Computed values

[r2SCAN] BaSr₂Ca₄Hg [P4/mmm]: magnetic moment = 0.00 μB/atom
[r2SCAN] TiFe4B8 [Immm]: magnetic moment = 0.00 μB/atom
[r²SCAN+rVV10] Rb₃LiPb₂O₆ [C2/m]: magnetic moment = 0.00 μB/atom
[PBE] NaCoAsO₄ [P2₁]: magnetic moment = 0.00 μB/atom
[PBE] CaCuP [P6₃/mmc]: magnetic moment = 0.00 μB/atom
[r2SCAN] CuFeBr4 [P-42c]: magnetic moment = 0.00 μB/atom
[r²SCAN+rVV10] Ba₄Sb₂S₉ [I4̄]: magnetic moment = 0.00 μB/atom
[r2SCAN] Rb₃PdF₅ [P4/mbm]: magnetic moment = 0.00 μB/atom
[r2SCAN] YbGaGe [P6₃/mmc]: magnetic moment = 0.00 μB/atom
[r2SCAN] K₃BiAs₂ [C2]: magnetic moment = 0.00 μB/atom
[r²SCAN+rVV10] K₂Eu₂OTe₂ [I4/mmm] (remark: the magnetic order is undecided): magnetic moment = 2.00 μB/atom
[r2SCAN] RbCdIn₂P₃ [P6₃/mmc]: magnetic moment = 0.00 μB/atom